First-principles data

an isolated pair of neutral Ne and Nb atoms, lowest electronic state found, relative to the separate atoms
functional: scalar-relativistic LDA
remark: not checked against measurements
two-body interaction energy at 1.1 Å separation: 42.52 eV
two-body interaction energy at 1.2 Å separation: 28.13 eV
two-body interaction energy at 1.3 Å separation: 18.49 eV
two-body interaction energy at 1.4 Å separation: 11.81 eV
two-body interaction energy at 1.5 Å separation: 7.533 eV
two-body interaction energy at 1.6 Å separation: 4.548 eV

gas-phase dissociative ionization e⁻ + GaF3(OMe2) → GaF3 + Me2O⁺ + 2 e⁻
functional: PBE0-D3(BJ)//ωB97X-D3(BJ)
remark: not checked against measurements
thermochemical reaction threshold ΔE(0 K): 10.82 eV

amorphous In-Ga mixed oxide with a molar In-to-Ga ratio of 2:1, O vacancy (charge +1; the missing O was bonded to 4 In; nearest metals In at 2.1 Å, In at 2.1 Å, In at 2.4 Å, In at 2.4 Å and Ga at 3.8 Å)
functional: LAK on r2SCAN geometries
remark: not checked against measurements; a learned potential made the glass; it may ionize in a larger cell
standard deviation of the complete electron paramagnetic resonance line shape from hyperfine coupling to indium, gallium and hydrogen nuclei: 202.4 mT
RMS field spread σ_B of the whole In, Ga and H EPR hyperfine pattern about its center of gravity (largest single-nucleus contribution excluded): 99.9 mT
unpaired-spin participation ratio relative to the cell size (about 180 atoms): 0.065

W((CH3)3CN)2(CH3NCH2)(N(CH3)2) adsorbed on Si-terminated tetragonal WSi2(112)
functional: rev-vdW-DF2
maximum C-C bond length within the adsorbate: 1.54 Å

vacant O site near the boundary between a nitrided SiO2 film and the polar faces of the 4H polytype of SiC, 5.5 Å into the amorphous SiO2 film, measured from interface 1 (Si-polar (0001) surface of 4H-SiC in contact with nitrided SiO2), site with 2-fold coordination to Si
functional: HISS
remark: one site in one model; shallow levels aren't counted
trap charge state in equilibrium with E_F at E_v of 4H-SiC: 2 e
lowest-formation-energy charge state at the 4H-SiC conduction band minimum: 0.00 e

amorphous In-Ga-Zn oxide (In:Ga:Zn = 4:2:3), O atom (bonded to 3 In and 1 Zn at 2.00 to 2.26 Å), defect-free, quenched sample 3
functional: r²SCAN
remark: such values missed their lab check; a learned potential made the glass
¹⁷O quadrupole coupling constant (C_Q): -3.06 MHz
asymmetry parameter of the nuclear quadrupole interaction: 0.51

amorphous HfO2 with 6.7 OH per nm², surface Hf atom (bonded to 6 O, and to N of the adsorbate; 3.3 Å below the adsorbate-free surface's top heavy atom) beside intact adsorbed NF3, coverage 0.84 per nm²
functional: r2SCAN on r2SCAN+rVV10 geometries
remark: one small patch, and a learned potential made the glass
ground-state QTAIM charge of Hf: 2.60 e
Bader atomic charge q(Hf) in the core-hole final state, hole charge counted: 2.74 e

amorphous Si3N4 with 4.3 F and 4.3 NH per nm², reaction F* + RuO4 → RuO4F* (bound by one of its O in the place of that F), 1.16 nm² cell
functional: r2SCAN+rVV10
remark: not checked against measurements; its edge-sharing tetrahedra may be unusually reactive; one patch of a glass that a learned potential made; the slab has a lower form
reaction energy to the adsorbed products, relative to the separated reactants: 0.79 eV

diamond(100)(2×1) + 4.0 H/nm², adsorbed on the bare symmetric-dimer surface, removal of one surface atom as CH(g), lateral cell area of 1.01 nm²
functional: rev-vdW-DF2//r2SCAN+rVV10
remark: not checked against measurements; an upper bound; its electronic state is in doubt; r2SCAN+rVV10's magnetism here may be an artefact
E_removal (easiest site found, any ligands from the surface): 10.57 eV

aqueous reaction Si(NH2)2F-NHSiH3 + F⁻ (Si–N cleavage, SiN_x cluster model), 1 further explicit water, etchant at 1 mol/L, associative path
functional: DLPNO-CCSD(T)/CBS//B3LYP-D4 plus ωB97M-V/SMD solvation
remark: this method missed its lab check; with so few waters the separated reactants lie too high, so the etchant seems too reactive; ωB97M-V's Si-N barriers are far below those from measured etch rates
free energy of activation ΔG_act (25 °C, max. rise from reactants or any prior minimum): 87.9 kJ mol⁻¹
log10 of the Eyring rate constant per bond (s⁻¹) at 25 °C and 1 M etchant: -2.6

reaction Ru(chd)(CO)3* → Ru(cyclo[CH2CHCHCHCHCH])(CO)3* + H* on Ru(0001) precovered with 10.1 O per nm², 1.59 nm² cell, chd: 1,3-cyclohexadiene
functional: optB88-vdW//rev-vdW-DF2
remark: the same calculation in rev-vdW-DF2 missed its lab check on clean surfaces' barriers
reaction barrier measured from the adsorbed reactant: 0.78 eV
E_a,rev (from separately adsorbed products): 0.83 eV
transition-state energy referenced to the vapor-phase reactant: -0.45 eV

bare Mo(110) slab, C atom (bonded to 3 H and C; one of 2 alike) of intact adsorbed tricarbonyl(2,3-dimethylbutadiene)ruthenium, coverage 0.89 × 10¹⁴ cm⁻²
functional: r2SCAN+rVV10
remark: at best metastable, as a reacted form is lower
C–H bond length: 1.09 Å
C–C bond length: 1.50 Å
vertical offset Δz from the highest non-H atom of the pre-adsorption surface: 4.6 Å

amorphous Ta2O5 surface with an OH density of 4.7 nm⁻², reaction C6H6N* + H2O → aniline + OH* at a full inhibitor layer of aniline (bound by aniline + OH* → C6H6N* + H2O; 3.9 per nm²), 1.27 nm² slab cell, gas phase at 10 Pa
functional: transition-state theory on r2SCAN+rVV10
remark: this method missed its lab check on layers' densities and losses; one patch of a glass that a learned potential made; the slab has a lower form
log10 of the desorption rate constant of the gaseous product in s⁻¹ at 250 °C: 6.3
lg of the reactive collision probability at the surface at 250 °C: -0.9

non-crystalline In–Ga–Zn oxide with [In]:[Ga]:[Zn] = 1:2:1, Ga atom (with a share of the trapped electrons; neighbours O at 1.92, 1.93 and 1.96 Å; nearest metal Ga at 2.58 Å; 1.51 Å from the defect) at an O vacancy (charge 0; the missing O was bonded to 2 Ga and 1 Zn; nearest metals Ga at 1.5 Å, Ga at 1.6 Å, Zn at 2.1 Å, Zn at 3.4 Å and Ga at 3.5 Å)
functional: HSE06 on r2SCAN geometries
remark: such values missed their lab check; a learned potential made the glass
C_Q (e²qQ/h) of ⁷¹Ga: -23.2 MHz
asymmetry parameter of the nuclear quadrupole interaction: 0.61

SiMe3Cl adsorbed on Ir(111), with a quarter layer of O in fcc hollows (2×2), 0.98 intact molecules per nm²
functional: r2SCAN+rVV10
remark: at best metastable, as a reacted form is lower in r2SCAN+rVV10
surface deformation energy: 0.05 eV
ΔE_def of the adsorbate: 0.11 eV
ΔE_int of the deformed adsorbate and slab: -1.08 eV
nonlocal dispersion contribution to the adsorption energy: -0.52 eV

reaction of Al(CH3)3 with SiHCl3 to form Al(SiCl3)(CH3)2 and CH4 in the gas phase
functional: r2SCAN-D4//ωB97X-D3(BJ)
remark: not checked against measurements
molar reaction enthalpy Δ_rH at T = 298 K: -18.5 kJ mol⁻¹

Si–N scission of a water-solvated silicon nitride cluster (Si(NH2)(OH)2-N(SiH3)2) by HF in combination with the H3O⁺ cation, reactants plus 3 explicit H2O, preformed etchant complex conc. 1 M, associative mechanism
functional: ωB97M-V/SMD//B3LYP-D4
remark: this method missed its lab check
electronic energy change on forming the reactant complex from the isolated reactants: -94.1 kJ mol⁻¹
electronic energy change from the isolated reactants to the first TS (silicon–fluorine bond formation and hydrogen transfer): -79.6 kJ mol⁻¹
first-intermediate (adduct) electronic energy relative to the free reactants: -129.8 kJ mol⁻¹
electronic energy of the second transition state (hydrogen transfer) with respect to the isolated reactants: -100.0 kJ mol⁻¹
electronic energy change on forming the second intermediate (an adduct) from the isolated reactants: -135.8 kJ mol⁻¹
E_elec(TS3, Si–N cleavage) − ΣE_elec(isolated reactants): -116.0 kJ mol⁻¹

amorphous WO3 with 4.1 OH/nm² (model of the native oxide on W), reaction O-H* + MoO2Cl2 → O-MoO2Cl* + HCl at a full inhibitor layer of (dimethylamino)trimethylsilane (bound by SiMe3(NMe2) + H* → SiC3H9* + C2H7N; 2.7 per nm²), less one molecule per cell,, 1.46 nm² slab cell, gas phase at 10 Pa
functional: transition-state theory on HSE06-D3(BJ)//r2SCAN+rVV10
remark: not checked against measurements; one patch of a glass that a learned potential made; with estimated vibrations
Arrhenius activation energy at 400 °C, relative to the adsorbed state: 1.61 eV
common logarithm of the forward reaction rate coefficient (per second, from the adsorbed state) at 400 °C: 1.2
base-10 logarithm of the reverse rate coefficient in s⁻¹ at 400 °C: 9.1
lg of the reactive collision probability at the surface at 400 °C: -10.3

amorphous InGaZnO4, Zn atom (bonded to 3 O; to 4 O without the defect; 2.10 Å from the defect) at an O vacancy (charge 0; the missing O was bonded to 2 Ga and 1 Zn; nearest metals In at 2.1 Å, Zn at 2.1 Å, Ga at 2.2 Å, Ga at 2.9 Å and In at 3.2 Å)
functional: r²SCAN
remark: not checked against measurements; a learned potential made the glass; with the core hole its sign may differ
Zn 1s BE shift (initial state only) vs. mean Zn BE of the defect-free film: 0.33 eV
defect-induced initial-state shift in the Zn 1s binding energy of the same atom: 0.86 eV

SiH4 adsorbed on α-quartz SiO2(10-10) with 7.6 vicinal silanols per nm², 0.76 intact molecules per nm²
functional: RPA@PBEsol//r2SCAN+rVV10
remark: not checked against measurements
adsorbate binding energy E_b (more negative = stronger binding): -0.13 eV

Pca2_1 Hf0.5Zr0.5O2 (111) slab in vacuum (2 cation layers), polar direction c, Hf/Zr/Hf/Zr plane sequence, per 45 Å² cell the positive face gains 1 F⁻ and the negative face has as many O replaced with F
functional: r2SCAN+rVV10
remark: not checked against measurements
mid-film polar off-centering as a proportion of bulk, measured along the bulk off-centering direction: 91 %
in-plane cation–anion polar displacement magnitude δ_∥ at the film center: 0.204 Å
surface-normal component of the polar displacement at mid-thickness (cations vs. anions, toward the positive face): 0.169 Å

O in-diffusion at Al-terminated Al3Ti(110), O overlayer of areal density 10.0 nm⁻² (7 atoms per cell), most weakly held atom penetrating from its optimal site on the surface to its optimal site no more than 2.15 Å beneath it, remainder left adsorbed
functional: RPBE on rescaled rev-vdW-DF2 geometries
remark: not checked against measurements; the layer reconstructs the surface, and other reconstructions may be lower; metastable, as a structure with one of the layer's atoms under the surface lies lower
effective barrier for the overall process, ZPE not included: 0.87 eV

gas-phase dissociative electron attachment e⁻ + GeMe2(NH2)2 → GeMe(NH2)2⁻ + CH3
functional: ωB97M-V//ωB97X-D3(BJ)
remark: not checked against measurements
thermochemical reaction threshold ΔE(0 K): 1.93 eV

zinc-blende GeSi (F-43m), interstitial B, ordered model, charge +1
functional: PBEsol
remark: from a small supercell, whose images affect the defect strongly
d_NN(B–Si): 2.06 Å
spring constant for stretching between boron and the closest silicon atom: 6.7 eV/Å²
d_NN(B–Ge): 2.16 Å
spring constant for stretching between boron and the closest germanium atom: 5.6 eV/Å²
distance from B to each of its 2nd to 4th closest Ge neighbours: 2.30 Å
k_stretch(B–Ge) for the 2nd–4th closest Ge atoms to B: 2.5 eV/Å²